DFT results

Al3PdZr2 in R-3m; HISS; lowest q = 0 optical phonon frequency ν_opt (minus sign if imaginary) 125.3 cm-1
Cr3Ta4 in P6/mmm; r2SCAN; lowest q = 0 optical phonon frequency ν_opt (minus sign if imaginary) 111.4 cm-1
Ga2SbSe4 in I4/m; PBEsol; lowest q = 0 optical phonon frequency ν_opt (minus sign if imaginary) -51.70 cm-1
ordered Ga0.8Al0.2Sb0.6As0.4 in Imm2; PBEsol; lowest q = 0 optical phonon frequency ν_opt (minus sign if imaginary) 47.55 cm-1
MoW4Nb in C2/m, +3% uniaxial strain parallel to [010]; MACE-MPA-0 (machine-learned potential); lowest q = 0 optical phonon frequency ν_opt (minus sign if imaginary) 143.1 cm-1
ZnCaSSe in Pmm2; PBEsol; lowest q = 0 optical phonon frequency ν_opt (minus sign if imaginary) 57.57 cm-1; mean clamped-ion dielectric constant 5.321; long-wavelength index of refraction (isotropic average) 2.307
Al3CuTi4 in P4/mmm; MACE-MPA-0 (machine-learned potential); lowest q = 0 optical phonon frequency ν_opt (minus sign if imaginary) 94.72 cm-1
rhombohedral LaGaO3 in R-3c, +3.6% biaxial strain in the (0001) plane; r2SCAN; lowest q = 0 optical phonon frequency ν_opt (minus sign if imaginary) 76.48 cm-1; mean clamped-ion dielectric constant 4.731; long-wavelength index of refraction (isotropic average) 2.175; refractive index difference n_e − n_o -0.075
Ga4GeAs2Se in I-42m, keeping the Ga4GeSb2Se lattice; PBEsol; lowest q = 0 optical phonon frequency ν_opt (minus sign if imaginary) 74.11 cm-1
kesterite-type ZnCu2GeTe4, (110) in-plane biaxial strain of +1%, no out-of-plane cell relaxation; r2SCAN; lowest q = 0 optical phonon frequency ν_opt (minus sign if imaginary) 57.71 cm-1
Ni2GeO4 in Fd-3m, at 16 GPa; HSE06; lowest q = 0 optical phonon frequency ν_opt (minus sign if imaginary) 177.2 cm-1
KMg4Sb3 in P4/mmm, at 2 GPa; HISS+SOC; lowest q = 0 optical phonon frequency ν_opt (minus sign if imaginary) 59.57 cm-1
ZrCuY3S7 in P6_3mc; HSE06; lowest q = 0 optical phonon frequency ν_opt (minus sign if imaginary) 12.69 cm-1